DFT results

DFT (r2SCAN) run on La8O5N3 (R-3m) finished: volume-normalized absorption cross section of a small nanosphere in water (400–700 nm) = 43 μm²/μm³, volume-normalized absorption cross section of a small nanosphere in water (700–1350 nm) = 6.2 μm²/μm³
DFT (r2SCAN) run on Nb2Ti3B6 (Cmmm) finished: volume-normalized absorption cross section of a small nanosphere in water (400–700 nm) = 12 μm²/μm³, volume-normalized absorption cross section of a small nanosphere in water (700–1350 nm) = 5.2 μm²/μm³
r2SCAN+rVV10 run on La5P4Te (Immm) finished: volume-normalized absorption cross section of a small nanosphere in water (400–700 nm) = 9.5 μm²/μm³, volume-normalized absorption cross section of a small nanosphere in water (700–1350 nm) = 3.1 μm²/μm³
DFT (r2SCAN) run on Y2Ni4CuGa3 (P-4m2) finished: volume-normalized absorption cross section of a small nanosphere in water (400–700 nm) = 21 μm²/μm³, volume-normalized absorption cross section of a small nanosphere in water (700–1350 nm) = 5.3 μm²/μm³
r2SCAN+rVV10 run on SnAg2Te3 (Imm2) finished: volume-normalized absorption cross section of a small nanosphere in water (400–700 nm) = 8.5 μm²/μm³, volume-normalized absorption cross section of a small nanosphere in water (700–1350 nm) = 5.2 μm²/μm³
DFT (r2SCAN) run on In2Pt2RhY3Ge (Amm2) finished: volume-normalized absorption cross section of a small nanosphere in water (400–700 nm) = 13 μm²/μm³, volume-normalized absorption cross section of a small nanosphere in water (700–1350 nm) = 7.3 μm²/μm³
DFT (r2SCAN) run on CuPtNi (Imm2) finished: volume-normalized absorption cross section of a small nanosphere in water (400–700 nm) = 16 μm²/μm³, volume-normalized absorption cross section of a small nanosphere in water (700–1350 nm) = 3.8 μm²/μm³
r2SCAN+rVV10 run on AuTe2Cl (Cmcm) finished: volume-normalized absorption cross section of a small nanosphere in water (400–700 nm) = 16 μm²/μm³, volume-normalized absorption cross section of a small nanosphere in water (700–1350 nm) = 3.1 μm²/μm³
DFT (r2SCAN) run on GaPtSi (F-43m) finished: volume-normalized absorption cross section of a small nanosphere in water (400–700 nm) = 25 μm²/μm³, volume-normalized absorption cross section of a small nanosphere in water (700–1350 nm) = 4.8 μm²/μm³
DFT (r2SCAN) run on stage-1 CsC8 finished: volume-normalized absorption cross section of a small nanosphere in water (400–700 nm) = 27 μm²/μm³, volume-normalized absorption cross section of a small nanosphere in water (700–1350 nm) = 14 μm²/μm³
DFT (r2SCAN) run on CdHg3Ca4 (R-3m) finished: volume-normalized absorption cross section of a small nanosphere in water (400–700 nm) = 39 μm²/μm³, volume-normalized absorption cross section of a small nanosphere in water (700–1350 nm) = 5.0 μm²/μm³
DFT (r2SCAN) run on MnTiP (P-62m) finished: volume-normalized absorption cross section of a small nanosphere in water (400–700 nm) = 14 μm²/μm³, volume-normalized absorption cross section of a small nanosphere in water (700–1350 nm) = 4.4 μm²/μm³
DFT (r2SCAN) run on Ni9FeTi2 (P4/mmm) finished: volume-normalized absorption cross section of a small nanosphere in water (400–700 nm) = 8.4 μm²/μm³, volume-normalized absorption cross section of a small nanosphere in water (700–1350 nm) = 2.0 μm²/μm³
DFT (r2SCAN) run on InSc4SbN2 (P-6m2) finished: volume-normalized absorption cross section of a small nanosphere in water (400–700 nm) = 23 μm²/μm³, volume-normalized absorption cross section of a small nanosphere in water (700–1350 nm) = 4.5 μm²/μm³
DFT (r2SCAN) run on Ga2CuPt6 (P4_2/mnm) finished: volume-normalized absorption cross section of a small nanosphere in water (400–700 nm) = 17 μm²/μm³, volume-normalized absorption cross section of a small nanosphere in water (700–1350 nm) = 4.0 μm²/μm³
DFT (r2SCAN) run on Ga4Ir3NiSr2 (P-4m2) finished: volume-normalized absorption cross section of a small nanosphere in water (400–700 nm) = 18 μm²/μm³, volume-normalized absorption cross section of a small nanosphere in water (700–1350 nm) = 4.8 μm²/μm³